Simulation summary

When a neutral Si-on-Mn antisite defect in CaMnSi (space group P4/nmm) (supercell size: 24 atoms) is calculated with DFT (PBEsol), the density of states N(E) averaged over approximately EF ± 0.4 eV is 0.699 states/eV per atom, the spin polarization near EF is -12.22 %, the net spin magnetisation per cell is 12.65 μ_B and the highest spin magnetic moment among all atomic sites is 1.954 μ_B. We ran DFT (PBE) on a Mg-on-Li substitution in LiAl (space group R-3m) (25% Mg doping, +2% biaxial strain in the (111) plane) and found that its density of states N(E) averaged over approximately EF ± 0.4 eV is 0.320 states/eV per atom. When a neutral W-on-Se antisite defect in NbWS3Se (space group P3m1) (supercell size: 24 atoms) is calculated with DFT (PBE), the density of states N(E) averaged over approximately EF ± 0.4 eV is 0.462 states/eV per atom. When a Zn-on-Pd substitution (12-fold site) in Pd5CdAs (space group P4/mmm) (dopant: Zn, 20%) is calculated with revPBE, the density of states N(E) averaged over approximately EF ± 0.4 eV is 0.350 states/eV per atom. When a neutral Sn-on-S antisite defect (next to 3 Ta) in TaSnS4 (space group P-3m1) (supercell size: 24 atoms) is calculated with DFT (LDA), the density of states N(E) averaged over approximately EF ± 0.4 eV is 0.344 states/eV per atom. When TaRu2Al (space group P4/mmm) is calculated with DFT (r2SCAN), the density of states N(E) averaged over approximately EF ± 0.4 eV is 0.229 states/eV per atom. When the neutral N vacancy in Nb2CN (space group Pmm2) (supercell size: 32 atoms) is calculated with AM05, the density of states N(E) averaged over approximately EF ± 0.4 eV is 0.495 states/eV per atom. When a neutral Zr-on-Hf antisite defect in ordered Hf0.5Zr0.5W2 (space group F-43m) (supercell size: 24 atoms) is calculated with DFT (PBE), the density of states N(E) averaged over approximately EF ± 0.4 eV is 0.483 states/eV per atom. When a neutral H interstitial in YSc2N3 (space group P-3m1) (36-atom cell) is calculated with DFT (PBEsol), the density of states N(E) averaged over approximately EF ± 0.4 eV is 0.067 states/eV per atom. We ran MS2 on TiTaGe2Si2 (space group F222) and found that its density of states N(E) averaged over approximately EF ± 0.4 eV is 0.296 states/eV per atom. We ran DFT (PBEsol) on LaIn6 (space group P4/nbm) and found that its density of states N(E) averaged over approximately EF ± 0.4 eV is 0.275 states/eV per atom. When CuAl3 (space group C2/m) is calculated with DFT (r2SCAN), the density of states N(E) averaged over approximately EF ± 0.4 eV is 0.320 states/eV per atom. When NiPtSi (space group P-62m) is calculated with DFT (PBEsol), the density of states N(E) averaged over approximately EF ± 0.4 eV is 0.269 states/eV per atom. We ran DFT (PBEsol) on an Al-on-Ti substitution in a sheet of TiS2 (dopant: Al, 14.3%) and found that its density of states N(E) averaged over approximately EF ± 0.4 eV is 0.157 states/eV per atom. We ran AM05 on Si4CGe3 (space group Amm2) and found that its density of states N(E) averaged over approximately EF ± 0.4 eV is 0.138 states/eV per atom. We ran optB88-vdW on a neutral Ti-on-Sb antisite defect in Ti4InC2Sb (space group P-6m2) (supercell size: 32 atoms) and found that its density of states N(E) averaged over approximately EF ± 0.4 eV is 0.614 states/eV per atom. When Zr4Al2CN (space group P-3m1) is calculated with DFT (PBEsol), the density of states N(E) averaged over approximately EF ± 0.4 eV is 0.377 states/eV per atom. When N substituting for C in a sheet of Nb2CS2 (25% N) is calculated with DFT (LDA), the density of states N(E) averaged over approximately EF ± 0.4 eV is 0.262 states/eV per atom. When a neutral Ge vacancy (site 3 of 3) in SnSi3CGe3 (space group R3m) (32-atom cell) is calculated with DFT (r2SCAN), the density of states N(E) averaged over approximately EF ± 0.4 eV is 0.080 states/eV per atom. We ran DFT (PBE) on W2MoSi6 (space group Immm) and found that its density of states N(E) averaged over approximately EF ± 0.4 eV is 0.135 states/eV per atom. We ran DFT (PBE) on a neutral Ti-on-Cr antisite defect in CrTiZrN3 (space group P3m1) (supercell size: 24 atoms) and found that its density of states N(E) averaged over approximately EF ± 0.4 eV is 0.401 states/eV per atom, its spin polarization near EF is 0.06 %, its net spin magnetisation per cell is 6.047 μ_B and its highest spin magnetic moment among all atomic sites is 2.204 μ_B. We ran DFT (PBE) on the neutral Te vacancy in AgAlTe2 (space group R-3m) (supercell size: 52 atoms) (remark: doubtful) and found that its density of states N(E) averaged over approximately EF ± 0.4 eV is 0.245 states/eV per atom. When TiMo2WGe8 (space group Pm) is calculated with PBE+rVV10L, the density of states N(E) averaged over approximately EF ± 0.4 eV is 0.348 states/eV per atom. We ran r2SCAN+SOC on the neutral N vacancy in HfZrCN (space group P4/mmm) (supercell size: 32 atoms) and found that its density of states N(E) averaged over approximately EF ± 0.4 eV is 0.232 states/eV per atom. We ran optB88-vdW on the neutral Te vacancy (site 8 of 8) in NbW3Te8 (space group Pm) (supercell size: 24 atoms) and found that its density of states N(E) averaged over approximately EF ± 0.4 eV is 0.394 states/eV per atom. We ran RPBE on a neutral Sn vacancy in Ag6InSn (space group Pmm2) (32-atom cell) and found that its density of states N(E) averaged over approximately EF ± 0.4 eV is 0.283 states/eV per atom. When TiW2VO8 (space group Cm) is calculated with DFT (r2SCAN), the density of states N(E) averaged over approximately EF ± 0.4 eV is 0.275 states/eV per atom, the spin polarization near EF is 19.19 % and the highest spin magnetic moment among all atomic sites is 1.102 μ_B. We ran DFT (r2SCAN) on a neutral H interstitial in MoTe2 (space group P21/m) (24-atom cell) and found that its density of states N(E) averaged over approximately EF ± 0.4 eV is 0.324 states/eV per atom. We ran DFT (r2SCAN) on Y2CoGa8 (space group P4/mmm) and found that its density of states N(E) averaged over approximately EF ± 0.4 eV is 0.324 states/eV per atom. We ran DFT (PBE) on Zr2TiPtSi4 (space group Pm) (remark: doubtful: the average over energy may be far from the value at the Fermi level itself, and can even change the other way) and found that its density of states N(E) averaged over approximately EF ± 0.4 eV is 0.530 states/eV per atom. We ran DFT (PBEsol) on a S-on-N substitution in In3NAs2 (space group P3m1) (sublattice concentration 1/4) and found that its density of states N(E) averaged over approximately EF ± 0.4 eV is 0.122 states/eV per atom. We ran DFT (PBEsol) on a Se-on-P substitution in In3NPAs (space group P3m1) (sublattice concentration 1/4) and found that its density of states N(E) averaged over approximately EF ± 0.4 eV is 0.120 states/eV per atom.